Calculated properties

| compound | space group | method | remark | mixing enthalpy with respect to Pm AlB$_{3}$PAs$_{3}$ and Pm AlB$_{3}$PSb$_{3}$ [meV per atom] |
|---|---|---|---|---|
| monoclinic Al$_{2}$B$_{6}$P$_{2}$Sb$_{5}$As | Cm | DFT-HSE06 | doubtful: it includes the strain energy of another functional's geometry | -25.45 |
| monoclinic AlB$_{3}$PSb$_{2}$As | Pm | DFT-HSE06 | doubtful: it includes the strain energy of another functional's geometry | -59.45 |